First-principles data

According to r2SCAN meta-GGA, C at the Σ5 (310)[001] symmetric tilt grain boundary in bcc Ta (most stable interstitial site, one solute atom per 1.04 nm²) (remark: this method missed its lab check) has an E_seg relative to an interstitial site in bulk Ta (negative if bound) of -0.88 eV.